Simulation summary

r2SCAN+rVV10 run on tetragonal Sr8AuP5 [I-4, #82] finished: pressure coefficient of the band gap dE_g/dP = -13.1 meV/GPa, calculated ∂Eg/∂(ln V) = 0.55 eV, calculated derivative of the smallest direct gap with respect to ln V = 0.47 eV, K = 41.9 GPa
r2SCAN+rVV10 run on monoclinic C2H8Co2O8P2 [P21/c, #14] finished: pressure coefficient of the band gap dE_g/dP = -19.9 meV/GPa, calculated ∂Eg/∂(ln V) = 0.94 eV, calculated derivative of the smallest direct gap with respect to ln V = 0.93 eV, logarithmic volume derivative of the magnetic moment = 0.05, K = 47.1 GPa
r2SCAN+U run on monoclinic NaVO2 [C2/m, #12] finished: pressure coefficient of the band gap dE_g/dP = -6.1 meV/GPa, calculated ∂Eg/∂(ln V) = 0.76 eV, calculated derivative of the smallest direct gap with respect to ln V = 0.81 eV, logarithmic volume derivative of the magnetic moment = 0.26, K = 125 GPa
r2SCAN+rVV10 run on orthorhombic SiS2 [Ibam, #72] finished: pressure coefficient of the band gap dE_g/dP = -171 meV/GPa, calculated ∂Eg/∂(ln V) = 2.09 eV, calculated derivative of the smallest direct gap with respect to ln V = 1.36 eV, K = 12.2 GPa